Calculated properties

With r2SCAN+rVV10+SOC, we obtain for WNbSeSTe₂ (P3m1) (remark: doubtful: it includes the strain energy of another functional's geometry) an enthalpy of mixing ΔH_mix from the P3m1 end members WNbS₂Te₂ and WNbSe₂Te₂ of 12.92 meV per atom.